With r²SCAN with HSE06 band edges, we obtain for antisite fluorine on the tellurium sublattice in SrCuTeF in No. 129 (at the allowed chemical potentials that minimize its formation energy) a defect formation energy with EF halfway between the VBM and CBM of 1.96 eV. Calculations on a (110) slab of Ba2Ni3O8 in No. 12 (O termination above O and Ba) with r²SCAN+U yield an outward relaxation of surface O atoms relative to the slab center of -0.66 angstrom. With r²SCAN+rVV10, we obtain for a (01-12) slab of Sr8AuN4 in No. 166 (2 Sr termination above AuN2) a workfunction of 2.2 eV. Calculations on a (110) slab of As2SeS2 in No. 14 (a half-occupied layer of S termination above As, a half-occupied layer of S, As, S, As, a half-occupied layer of S and Se) with r²SCAN+rVV10 yield an azimuthally averaged tensile surface stress of 0.3 N/m. With r²SCAN+rVV10, we obtain for a (100) slab of C30H28Co2N6O10 in No. 2 (H (out of CH2) termination above HO (out of C2H3O), O, H (out of CoHO), CoO (out of CoHO), CH, H, CHNO, CN, CH, C2H2 (out of C2H3O), C, C, CHNO, CH2, CH (out of CH2) and 2 C, from the bulk band edges) an electron affinity χ of 2.9 eV. With r²SCAN, we obtain for a (001) slab of ThNi2Si2 in No. 139 (Th termination above Si and, on the other side, Si termination above 2 Ni) a mean surface energy γ of 1.91 J m-2 and an isotropic part of the mean tensile surface stress of 0.6 N/m. With r²SCAN with HSE06 band edges, we obtain for In on S's site in chalcopyrite AgInS2 in I-42d (remark: further charges may be stable) a zero-phonon line energy E_ZPL for capture of a hole by the defect with charge 0 of 1.12 eV, a relaxation energy for hole capture in charge state 0 of 0.23 eV, an average phonon energy for hole capture in charge state 0 of 18 meV, a ΔEb (classical, nonradiative hole capture, q = 0) of 0.86 eV, a PL band maximum ħω_max for radiative capture of a VBM hole in charge state 0 of 0.89 eV and a FWHM at 300 K of the luminescence from hole capture by a centre of charge 0 of 0.26 eV. With r²SCAN, we obtain for the (10-10) surface of KAs4O6(N3) in P6/mmm (ending in half a plane of O over 2 As) a specific surface energy of 0.4 J m-2.